| Formula | Symmetry | Case | Functional | Remark | Result |
|---|---|---|---|---|---|
| ordered Hf0.5Zr0.5O2 | Pc, monoclinic | Sr_Hf–Y_Hf pair, polar orthorhombic phase, Hf and Zr in alternate (001) planes, charge 0, spin 1/2, about C1 symmetry, nucleus: Zr with 7 O at 2.08 to 2.30 Å, 2.11 Å from the atom with the most spin | DD-PBE0 on HSE06 geometries | a lower, rearranged state exists | quadrupole interaction constant eQV_zz/h for zirconium-91 -32.6 MHz; Voronoi atomic spin population ρ -0.012 electrons |
| dehydrated amorphous SiO2 with strained, exposed Si sites and 1.4 free OH/nm² | - | C atom (bonded to H, 2 C and Co; one of 5 alike) of intact adsorbed CoCp(CO)2, at a coverage of 0.69/nm² | r2SCAN+rVV10 | one small patch, and a learned potential made the glass; the surface is metastable, as it has a lower form; at best metastable, as a reacted form is lower | length of the C–H bond 1.08 Å; C-C bond length (min) 1.40 Å; maximum C–C bond length 1.44 Å; length of the C–Co bond 2.11 Å; height above the topmost non-hydrogen atom of the adsorbate-free surface 1.9 Å |
| a-In2O3 | - | metal with a share of the trapped electrons at an O vacancy (charge 0) | r2SCAN meta-GGA | such values missed their lab check, which had only other elements; a learned potential made the glass; most sites may ionize in a larger cell; some sites aren't minima in HSE06; some sites include a lasting rearrangement of the glass | average absolute ¹¹⁵In quadrupole coupling constant C_Q for the 11 sites where In is bonded to 5 O 170 MHz |
| baddeleyite-type hafnium dioxide | - | Lu_Hf–Sn_Hf pair, charge 0, spin 1/2, about C1 symmetry, nucleus: Sn with 6 O at 2.00 to 2.13 Å, part of the defect, 2.68 Å from the atom with the most spin | HSE06 hybrid DFT | - | Voronoi atomic spin population ρ -0.007 electrons; net s-electron spin within the atom's projector augmented-wave sphere -0.003 electrons; Np↑ − Np↓ in the atom's PAW sphere -0.006 electrons; d-orbital spin population in the atom's PAW sphere -0.002 electrons |
| H3PO4-mediated scission of the B–N bond in B(NH2)2–NHB(NH2)2 in water (boron nitride cluster model) | - | with 3 extra explicit water molecules and 1 M etchant, via an associative route | ωB97M-V/C-PCM//B3LYP-D4 | this method missed its lab check | relative Gibbs energy of intermediate 3 (adduct, 25 °C, separated reactants = 0) -19.7 kJ mol⁻¹; ΔG‡ of TS4 (B–N bond scission) measured from the separated reactants at 25 °C 0.4 kJ mol⁻¹; G(product complex) − G(separated reactants) at 25 °C -89.3 kJ mol⁻¹ |
| P_W point defect in suspended monolayer 2H-WSe2 | - | - | r2SCAN+rVV10 with spin–orbit coupling | such values missed their lab check | (0/+) defect level above the top of the valence band -0.16 eV; (0/+) defect level below the bottom of the conduction band 1.57 eV; (+1/0) charge transition level relative to the vacuum level -5.25 eV; (−/0) defect level above the top of the valence band 0.68 eV; (−/0) defect level below the bottom of the conduction band 0.73 eV; (0/-1) charge transition level relative to the vacuum level -4.41 eV |
| a-HfOF2 | - | reaction Hf(NMe2)* + 3 F* → Hf vacancy + HfF3(NMe2)(g) at a top Hf atom (originally bonded to 6 F), 1.39 nm² surface cell | rev-vdW-DF2//r2SCAN+rVV10 | not checked against measurements; one site of one small amorphous model | E_des of the etch product 2.45 eV |
| amorphous In-Ga-Zn oxide (In:Ga:Zn = 2:1:1) | - | O atom (neighbours In at 2.09 Å (which has 5 O), In at 2.13 Å (4 O), In at 2.29 Å (6 O), In at 2.30 Å (6 O); 2.55 Å from the defect) at an O vacancy (charge +2; the missing O was bonded to 3 In; nearest metals In at 2.2 Å, In at 2.5 Å, Ga at 2.7 Å, Zn at 2.7 Å and Zn at 2.8 Å) | LAK with a full core hole on r2SCAN geometries | such values missed their lab check; a learned potential made the glass; includes a lasting rearrangement of the glass | defect-induced shift of the same atom's O K-edge onset -0.39 eV; O K-edge absorption centroid shift relative to the same atom without the defect -0.11 eV |
| reaction Ru(CH3)Cp(CO)2* → RuCp(CO)2* + CH3* on Ru(0001) precovered with 10.1 H per nm² | - | surface cell area 1.59 nm² | rev-vdW-DF2 | this method missed its lab check on clean surfaces' barriers; the search may have missed a lower arrangement of the layer | activation energy from the adsorbed reactant 0.53 eV; saddle-point energy with respect to the gaseous reactant -1.97 eV; coverage-induced shift of the transition-state energy from its clean-surface value, both relative to the gas phase 0.43 eV |
| the aqueous cleavage of the Si-O bond of SiF3-OSiH3 (a cluster model of SiO2) by F⁻ | - | 6 further explicit waters, etchant at 1 mol/L, associative path | PBE0-D3(BJ)/SMD//B3LYP-D4 | this method missed its lab check; the change with temperature is unreliable | log10 of the reaction rate per bond in 1/s from the Eyring equation at 80 °C with 1 M etchant 8.4 |
| 4H-SiC(000-1) (top C atoms each bonded to one H) after replacing 3.1 H/nm² with Br | - | 0.98 nm² surface cell | HSE06//r2SCAN+rVV10 | on the hexagonally stacked one of this polytype's two terraces; r2SCAN+rVV10 missed its lab check on level shifts | highest occupied state of the slab's upper half relative to the vacuum level -5.65 eV; vacuum-referenced CBM projected on the upper half of the slab -2.24 eV |
| InGaZnO4:P (R3m, 11.1% substitution on the In site, [P] = 1.4×10²¹ cm⁻³) | - | non-SOC calculation, crystal with distinct Ga and Zn layers, ordered array of charge-neutral dopants, local symmetry Cs, undoped lattice constants from r2SCAN | LAK on r2SCAN geometries | not checked against measurements; another form is close in energy, and other methods may prefer it | VBM shift upon doping, with host-core alignment 0.045 eV; spectral weight retained by the valence band edge 74 %; P-projected weight of the valence-band edge 0.2 % |
| Ge-O bond breaking in the cluster Ge(GeH3)2(OH)-OGeH3, modelling the native oxide of germanium, by HCl in aqueous solution | - | 3 additional explicit water molecules, 1 M preassociated etchant, associative pathway | B3LYP-D4/C-PCM | this method missed its lab check | Gibbs free energy rise ΔG (25 °C, between the two barrier-defining points of ωB97M-V) 11.3 kJ mol⁻¹ |
| Ge(111):H with one H per top Ge | - | etch step (*Ge)3GeCl + HF(g) → (*Ge)2GeClF + *GeH (HF breaking the Ge-Ge back bond), 1.25 nm² surface cell | HSE06-D3(BJ)//r2SCAN+rVV10 | r2SCAN+rVV10 missed its lab check on barriers | activation barrier relative to the adsorbed state 2.39 eV; ETS − E_separated reactants 2.11 eV; reverse activation energy 1.38 eV |
| O vacancy with added 2 F near the interface of amorphous Al2O3 on SnO(001) | - | 2.7 Å from interface 1 on the SnO side | r2SCAN+rVV10 | one site in one model; includes a wider rearrangement of the stack; a lower state of another sort isn't counted; its depth differs with its charge; not checked against measurements | binding energy (positive if bound) relative to 2 separate atoms of interstitial F 5.5 Å into the SnO (Fermi level at the VBM of SnO) 2.26 eV; binding energy (positive if bound) relative to 2 separate atoms of interstitial F 5.5 Å into the SnO (Fermi level at mid-gap of SnO) 2.26 eV; binding energy (positive if bound) relative to 2 separate atoms of interstitial F 5.5 Å into the SnO (Fermi level at the CBM of SnO) 2.26 eV |
| Si3H8* dissociation to SiH3SiH2SiH2* + H* on the Ru/Si termination of CsCl-type RuSi(110), Cl-precovered at 7.2 nm⁻² | - | surface cell area 0.97 nm² | harmonic transition-state theory on r2SCAN+rVV10//rev-vdW-DF2 | the same calculation in rev-vdW-DF2 missed its lab check on clean surfaces' barriers; the surface itself rearranges; the layer rearranges into a higher form than its reference, and a lower one may exist; it may split as it lands; the barrier may be too high, as the path starts above the reactants' lowest state; the saddle has no imaginary mode on a rigid slab; the saddle is mainly another motion than the bond's breaking | log10 k_fwd (s⁻¹) at 200 °C 0.2; log10 k_fwd (s⁻¹) at 300 °C 2.4; log10 k_fwd (s⁻¹) at 400 °C 4.0 |
| supported Bi_3 cluster on θ-TaN(0001) terminated by a complete NH layer at the next N positions | - | most stable structure located, not reacted with the substrate | DFT (PBEsol) | the same calculation in r2SCAN+rVV10 missed its lab check; an idealized termination | per-atom atomization energy of the supported cluster, to free atoms and the bare surface 2.03 eV |
| amorphous InGaZnO4 cooled from the melt at 3 K/ps | - | Zn atom (bonded to 4 O at 1.91 to 2.07 Å), quenched sample no. 6, free of defects | LAK on r2SCAN geometries | such values missed their lab check; a learned potential made the glass | ⁶⁷Zn C_Q -24.3 MHz |
| BN | F-43m | B on N's site, charge 0, spin 1, about Cs symmetry, nucleus: N with 4 B at 1.56 to 1.57 Å, 2.53 Å from the atom with the most spin, mean of 2 alike | r2SCAN on HSE06 geometries | the ground state is unsure; in a test radical the isotropic part was over 25% off the all-electron value | isotropic hyperfine parameter A_iso of ¹⁴N 5.75 MHz; ¹⁴N anisotropic hyperfine constant b (A∥ = a + 2b) 1.59 MHz |
| self-adatom on Rh(111) precovered with 11.9 Zn atoms nm⁻² | - | surface cell area 1.01 nm² | rev-vdW-DF2 | this method missed its lab check on clean surfaces | formation energy relative to Rh(s) 0.23 eV; change in adsorbate binding energy from the clean surface (positive = weakened, negative = strengthened) -1.31 eV |
| clean Si(001)-2×1 | - | gain peak (mostly the symmetric Si-H stretch of SiH2 bonded to Cl and Ge) in the infrared difference spectrum (after less before, reacting groups only, field normal to the surface, 20 cm-1 line width) of the step SiH3Cl(g) → SiH2Cl* + H* (at neighbouring atoms of two dimers in one row (bare Si and bare Ge)), 2.4 nm² cell | r2SCAN+rVV10 | not checked against measurements; the product may have lower forms | IR intensity gain per cell, expressed as a single line of equal peak height 15 km/mol |
| SiH3N(CH3)2* → N(CH3)2* + SiH3* on Si-terminated CoSi2(111) with 3.6 CO nm⁻² preadsorbed | - | surface cell area 1.12 nm² | optB88-vdW//rev-vdW-DF2 | the same calculation in rev-vdW-DF2 missed its lab check on clean surfaces' barriers; a lower path may have been missed; any barrier to entering the layer is left out | saddle-point energy with respect to the gaseous reactant -0.33 eV |
| the gas-phase ligand exchange SiF4 + GeH4 → SiHF3 + GeH3F | - | - | ωB97M-V//ωB97X-D3(BJ) | not checked against measurements | activation enthalpy at 298 K relative to the separated reactants on the singlet surface 188.8 kJ mol⁻¹ |
| Ga dangling bond back-bonded to three As atoms near the HfO2/GaAs(110) interface | - | 1.0 Å into the GaAs from interface 2, the lower (110) face of GaAs against HfO2, total charge 0, reaction: Ga• + H2 → Ga-H + H | RPBE | one path at one site in one model; not checked against measurements | reaction energy from isolated reactants to isolated products 1.82 eV |